DFT results

C14 Cu2Cd by RPBE => length of lattice vector a 5.115 Å, lattice parameter c 8.2174 Å [expt.: a = 4.96, c = 7.99 Å (MgZn2 type (C14))]
amorphous oxide with a metal composition of In:Ga:Zn = 3:1:2, O atom (neighbours Zn at 1.92 Å (which has 4 O), Zn at 2.08 Å (4 O), In at 2.17 Å (6 O), In at 2.24 Å (5 O); 1.94 Å from the defect) at an O vacancy (charge +2; the missing O was bonded to 2 In and 1 Zn; nearest metals Zn at 2.0 Å, In at 2.3 Å, In at 2.6 Å, Ga at 3.2 Å and Zn at 3.3 Å) by LAK on r2SCAN geometries (remark: such values missed their lab check; a learned potential made the glass) => ¹⁷O QCC (C_Q) 2.43 MHz, EFG asymmetry parameter η 0.16
monoclinic HfO2(010) between Pt(111) electrodes, Pt atom (bonded to 1 O at 2.12 Å and 9 Pt at 2.74 to 2.86 Å; in the electrode's outer plane) in a stack by PBEsol ΔSCF on r2SCAN geometries (remark: atoms' shifts narrowly missed their lab check; one small model of the interface) => Pt 4f binding energy shift relative to the average peak position in the electrode interior 0.33 eV, Pt 4f XPS shift (initial-state part, referenced to the average peak position inside the electrode) 0.27 eV, total minus initial-state Pt 4f core-level shift, both referenced to the mean line inside the electrode 0.06 eV
the aqueous equilibrium [Zn(H2O)6]²⁺ + C2H8N2 ⇌ [Zn(C2H8N2)(H2O)4]²⁺ + 2 H2O, ligand, in any protonation state: ethylenediamine by PBE0-D3(BJ)/SMD//B3LYP-D4 with no outer waters (remark: the same calculation in ωB97M-V/SMD missed its lab check; the method's mean absolute error on like measurements is 8.8 log units) => lg K for complex formation at 25 °C 12.4
monoclinic arsenic selenide, La substituting for As, on the 4e site with 3 Se neighbours at a mean 2.42 Å by r2SCAN+rVV10 with HSE06 band edges (remark: less sure for a partly filled d or f shell) => E(2+/0) - E_VBM 0.36 eV, E_CBM - E(2+/0) 1.64 eV
amorphous oxide with a metal composition of In:Ga:Zn = 3:1:1, Zn atom (neighbours O at 1.87, 1.94, 1.96 and 2.37 Å; nearest metal Zn at 2.79 Å; 2.82 Å from the defect) at interstitial H (charge +1; as a hydroxyl; nearest metals Zn at 2.4 Å, Zn at 2.4 Å, In at 2.6 Å, Zn at 2.8 Å and Zn at 2.9 Å) by r2SCAN meta-GGA (remark: not checked against measurements; a learned potential made the glass; without the cell's charged background, about 0.2 eV higher per unit of positive charge; with the core hole its sign may differ) => initial-state chemical shift of the Zn 1s binding energy from its mean in the defect-free film 0.47 eV, Zn 1s BE shift (initial state only, same atom, defective minus pristine) 0.57 eV
InGaZnO4 in a low-density amorphous state at 5.53 g/cm³, O atom (neighbours In at 2.07 Å (which has 4 O), Zn at 2.12 Å (4 O), In at 2.14 Å (5 O), In at 2.18 Å (5 O); 2.53 Å from the defect) at an O vacancy holding one H (charge +1; as H on metal; the missing O was bonded to 1 In, 1 Ga and 1 Zn; nearest metals Ga at 1.7 Å, Zn at 2.0 Å, In at 2.3 Å, Ga at 2.8 Å and Ga at 3.3 Å) by r2SCAN meta-GGA (remark: such values missed their lab check; a learned potential made the glass; includes a lasting rearrangement of the glass) => ¹⁷O QCC (C_Q) -3.48 MHz, EFG asymmetry parameter η 0.81
gas-phase dissociative ionization e⁻ + Hdmap → dmap + H⁺ + 2 e⁻, parent molecule: 1-dimethylamino-2-propanol, dmap: 1-dimethylamino-2-propoxyl radical by ωB97M-V//ωB97X-D3(BJ) => 0 K thermochemical limit for the reaction 17.89 eV
solid ZnF2 (P42/mnm), etch reaction ZnF2(s) + NH3(g) → ZnF2(NH3)(g) by rev-vdW-DF2//r2SCAN+rVV10 (remark: only r2SCAN+rVV10 has a lab check's verdict) => ΔE_rxn per atom removed (overall reaction) 1.33 eV
wurtzite ZnO (P63mc), Li on Zn's site next to interstitial H, in its lowest form at each charge by DD-r2SCAN (remark: not checked against measurements) => relaxation volume in charge state 0 1.8 Å^3, rate of change of formation energy with (001) in-plane biaxial tensile strain at charge 0 -7 meV/%, ∂E_form/∂ε for [100] uniaxial loading with free lateral relaxation, tensile strain positive, charge 0 -2 meV/%
amorphous InZnO_x (In/Zn = 1/3), O atom (of a hydroxyl; neighbours Zn at 2.04 Å (which has 5 O), Zn at 2.10 Å (4 O), In at 2.32 Å (6 O); H at 0.970 Å; 0.97 Å from the defect) at interstitial H (charge +1; as a hydroxyl; nearest metals Zn at 2.4 Å, Zn at 2.4 Å, Zn at 2.4 Å, In at 2.5 Å and In at 2.7 Å), 1 eV broadening, energy scale calibrated to ZnO's measured peak by LAK with a full core hole on r2SCAN geometries (remark: such values missed their lab check; a learned potential made the glass) => O K-edge XANES onset energy at σ = 0.25 Mb 533.50 eV, centre of gravity of the oxygen K-edge X-ray absorption spectrum over 528–548 eV 539.22 eV, oxygen K-shell absorption peak energy Ep (only peak) 536.0 eV
hydroxylated (-111) face of monoclinic-phase HfO2 bearing 2.3 terminal and 2.3 bridging OH groups per square nanometer, C atom (bonded to 3 H and N; one of 4 alike) of intact adsorbed SiMe2(NMe2)2, coverage 0.76 per nm² by r2SCAN+rVV10 => C-H bond length (min) 1.09 Å, largest bonded C–H distance 1.10 Å, r(C-N) 1.49 Å, height h above the top non-H atom of the adsorbate-free slab 1.4 Å
Si(100)-(2×1):H with one H per dimer atom, reaction Si-H* + Mo(cht)(CO)3 → Si-Mo(CO)3(cht·H)* (Mo(cht)(CO)3 = tricarbonyl(cycloheptatriene)molybdenum), 1.18 nm² cell by rev-vdW-DF2//r2SCAN+rVV10 (remark: not checked against measurements) => reaction energy before product desorption, relative to the separated reactants -0.21 eV
amorphous oxide with a metal composition of In:Ga:Zn = 1:2:1, O atom (neighbours Ga at 1.83 Å (which has 4 O), Zn at 1.89 Å (4 O), In at 2.05 Å (5 O)), defect-free, quenched sample 2, 1 eV broadening, energy scale calibrated to ZnO's measured peak by r2SCAN with a full core hole (remark: such values missed their lab check; a learned potential made the glass) => O K-edge XANES onset energy at σ = 0.25 Mb 531.85 eV, centre of gravity of the oxygen K-edge X-ray absorption spectrum over 528–548 eV 538.89 eV, energy of the 1st of 4 peaks in the oxygen K-edge X-ray absorption spectrum 532.6 eV, energy of the 2nd of 4 peaks in the O K-edge XANES 535.5 eV, O K-edge XAS peak energy E_peak (3rd of 4) 537.6 eV, O K-edge XAS peak position (4th of 4 peaks) 547.4 eV
an isolated pair of neutral O and Ne atoms, lowest electronic state found, the interaction energy over the bare nuclei's repulsion by scalar-relativistic r2SCAN (remark: not checked against measurements) => screening function of the repulsive pair potential at 0.07 Å 0.632, screening function of the repulsive pair potential at 0.1 Å 0.537, screening function of the repulsive pair potential at 0.125 Å 0.470, screening function of the repulsive pair potential at 0.15 Å 0.415, screening function of the repulsive pair potential at 0.2 Å 0.333, screening function of the repulsive pair potential at 0.25 Å 0.274
InAl7N8 (Cm), P on In's site, an ordered alloy, with the pure elements as reservoirs by HSE06 hybrid DFT (remark: not checked against measurements) => E_form (EF at midgap) -1.48 eV, preferred defect charge q with the electron chemical potential at mid-gap 2 e, ΔEf(q = +2) with the Fermi energy at the VBM -6.03 eV, ΔEf(q = 0) with the Fermi energy at the VBM 1.86 eV